Simulation summary

Formula  Space group  Case  Functional  Remark  Result  experiment
Fe3Ni3P2  C2  -  r²SCAN  -  energy of formation -0.4 eV per atom  -
MnFeRu2Al2  P4/mmm  -  r²SCAN  -  density 7.65 g/cm³; energy above competing phases 149 meV/atom; cohesive energy 4.98 eV/atom; states at Fermi level 0.44 per eV per atom  -
Ba2CuCoN2  P21/m  -  r²SCAN  -  largest atomic moment 1.46 μB; magnetisation 0.00 T; lead of parallel spins over the best other order -6 meV per magnetic atom  -
Ni7(TeO3)6Cl2  R-3  -  r²SCAN+U  -  energy of formation -1.2 eV per atom  -
Mo3Fe2SiC  Fd-3m  -  r²SCAN  -  bulk modulus 262 GPa  -
TiSb2 (titanium diantimonide)  I4/mcm  -  r²SCAN+D4  -  energy of formation -0.4 eV per atom  -
MoO (molybdenum monoxide)  P-1  -  r²SCAN  -  net moment 0.0 μB per atom  -
cubic barium bismuthate  Fm-3m  -  r²SCAN  -  density 7.84 g/cm³; energy above competing phases 21 meV/atom; cohesive energy 4.54 eV/atom  BaBiO3 (orthorhombic): density 7.88 g/cm³
Cs2EuO2  P-1  -  r²SCAN  the magnetic order is undecided  net moment 1.3 μB per atom  -
Li2Sc4HfV2N8  P3m1  -  r²SCAN  the magnetic order is undecided  largest atomic moment 1.31 μB; magnetisation 0.00 T; size of the spin polarisation at Fermi level 0.00 %; lead of parallel spins over the best other order -78 meV per magnetic atom  -
Ti3MnC2  P63/mmc  -  r²SCAN  -  bulk modulus 124 GPa  -
Fe3Ga2Te6  P-3m1  double counting: fixed, bands: pbesol, kelvin: 600  PBEsol+DMFT at 600 K with a fixed double counting, paramagnetic  -  paramagnet's gap by DMFT 0.0 eV; paramagnet's largest lasting local moment along one axis by DMFT 2.98 μB; largest instantaneous local moment along one axis by DMFT 3.08 μB  -
CaBe4CN2  P4/mmm  -  r²SCAN  -  bulk modulus 167 GPa  -
MoNi3As3  C2/m  -  r²SCAN+rVV10  -  energy of formation -0.3 eV per atom  -
PdB3  P-1  -  r²SCAN  -  density 6.17 g/cm³; energy above competing phases 54 meV/atom; cohesive energy 5.72 eV/atom; states at Fermi level 0.12 per eV per atom  -
(NH4)2Rb3Al4TaF22  P1  -  HSE06  -  calculated least direct gap 4.55 eV; density 3.36 g/cm³; energy above competing phases 20 meV/atom  -
FeF4  I41/amd  -  r²SCAN  -  bulk modulus 63 GPa  -
Ga2RuO5  C2/c  -  r²SCAN  -  density 6.69 g/cm³; energy above competing phases 66 meV/atom; cohesive energy 4.96 eV/atom  -
NaLi3N  Fd-3m  -  r²SCAN  -  shear modulus 16 GPa; Young's modulus 41 GPa  -
ScMg2Si2  P21/c  -  r²SCAN  -  density 2.51 g/cm³; energy above competing phases 78 meV/atom; cohesive energy 3.75 eV/atom; states at Fermi level 0.21 per eV per atom  -
Al2GeS  I-42d  (102) slab  r²SCAN+rVV10  -  surface energy 0.9 J/m²  -
Zr2Ta4Ge5  Ibam  NM calculation  r²SCAN  -  volume 17 Å³ per atom  -
Co3GaGe3  F222  -  r²SCAN  -  energy of formation 0.0 eV per atom  -
YBiHfO5  P21/c  -  r²SCAN+rVV10  -  density 8.21 g/cm³; energy above competing phases 56 meV/atom; cohesive energy 6.54 eV/atom  -
Mn2GeC  P63/mmc  double counting: fixed, bands: r2scan, kelvin: 600  r²SCAN+DMFT at 600 K with a fixed double counting  -  magnetic ions' share of the states at the poorer edge of the gap by DMFT, taken as 0 if there is no gap or a wide band sets it 0.00 %  -
HfSi3  Pmma  -  r²SCAN  -  volume 18 Å³ per atom  -
BeSi2O5  Pmmn  -  HSE06  -  calculated band gap 7.6 eV  -
Co19NiAl15  I4  -  r²SCAN  -  energy above competing phases 50 meV/atom; states at Fermi level 0.40 per eV per atom  -
Mn2MoO6  Cm  -  r²SCAN+U  -  shear modulus 36 GPa; Young's modulus 94 GPa  -
SrLaYBiSe6  P21/c  -  r²SCAN  -  energy of formation -1.7 eV per atom  -
FeAl3N4  P-42m  -  HSE06  -  calculated band gap 2.1 eV  -
CoGa2Se3  P21/m  -  r²SCAN+rVV10  -  net moment 0.0 μB per atom  -